Calculated properties

Si2N2O (disilicon dinitride oxide) (space group Cmc21), Al–B complex (AlSi–BSi), charge -1, spin 1/2, about C1 symmetry, nucleus: Si with 1 O at 1.62 Å and 3 N at 1.70 to 1.77 Å, 1.77 Å from the atom with the most spin
functional: HSE06
spin density integrated over the atom's Voronoi cell: 0.004 electrons
atomic s spin population ρ_s (PAW sphere): -0.004 electrons
p contribution to the site's PAW-sphere spin magnetisation: -0.008 electrons
d-orbital spin population in the atom's PAW sphere: 0.006 electrons

Si (silicon), Al–Au complex (AlSi–AuSi), charge 0, spin 1, about C3v symmetry, nucleus: Si with 4 Si at 2.36 to 2.37 Å, 5.78 Å from the atom with the most spin, mean of 3 alike
functional: r2SCAN on HSE06 geometries
remark: the ground state is unsure
spin density integrated over the atom's Voronoi cell: 0.021 electrons

AlN (aluminum nitride), Ge–Hf complex (GeAl–HfAl), charge +1, spin 1/2, about C1 symmetry, nucleus: Hf with 4 N at 2.02 to 2.08 Å, part of the defect, 2.89 Å from the atom with the most spin
functional: PBEsol on HSE06 geometries
remark: this charge is never the stable one
spin density integrated over the atom's Voronoi cell: 0.167 electrons

4H-silicon carbide, C–O complex (CSi–OC), 4H polytype, charge +1, spin 1/2, on the hexagonal site of C and the quasi-cubic site of Si, about Cs symmetry, nucleus: Si with 4 C at 1.88 to 1.91 Å, 2.68 Å from the atom with the most spin
functional: PBEsol on HSE06 geometries
spin density integrated over the atom's Voronoi cell: 0.037 electrons

InP (indium(III) phosphide), Mn-for-In substitution (MnIn), charge -1, spin 5/2, about Td symmetry, nucleus: Mn with 4 P at 2.48 Å, part of the defect and with the most spin
functional: DD-PBE0 on HSE06 geometries
spin density integrated over the atom's Voronoi cell: 4.561 electrons

baddeleyite-type hafnium dioxide, Lu–Si complex (LuHf–SiHf), charge 0, spin 1/2, about C1 symmetry, nucleus: Hf with 7 O at 2.02 to 2.27 Å, 2.12 Å from the atom with the most spin
functional: HSE06
remark: a lower, rearranged state exists
spin density integrated over the atom's Voronoi cell: -0.015 electrons
atomic s spin population ρ_s (PAW sphere): -0.001 electrons
p contribution to the site's PAW-sphere spin magnetisation: -0.001 electrons
d-orbital spin population in the atom's PAW sphere: -0.014 electrons

beta-silicon nitride, B–Si complex (BSi–SiN), charge +1, spin 1/2, on the N site with 3 Si at a mean 1.73 Å, about C1 symmetry, nucleus: Si with 3 N at 1.70 to 1.73 Å and 1 Si at 2.21 Å, 2.21 Å from the atom with the most spin
functional: r2SCAN on HSE06 geometries
spin density integrated over the atom's Voronoi cell: 0.024 electrons

ordered Hf0.5Zr0.5O2 (space group Pc), Mg–W complex (MgHf–WHf), polar orthorhombic phase, Hf and Zr in alternate (001) planes, charge -2, spin 1, about C1 symmetry, nucleus: Zr with 7 O at 2.07 to 2.31 Å, 3.4 Å from the atom with the most spin
functional: HSE06
spin density integrated over the atom's Voronoi cell: 0.006 electrons
atomic s spin population ρ_s (PAW sphere): 0.002 electrons
d-orbital spin population in the atom's PAW sphere: 0.004 electrons